{"formula": "ZnBeGeSiN4", "sg": "No. 26", "xc": "HSE06", "assured conduction-band density of states effective mass at the HSE06 level [m0]": 0.34, "smallest HSE06 direct gap between the first and second conduction bands near the band edge (up to 5 eV) [eV]": 1.33}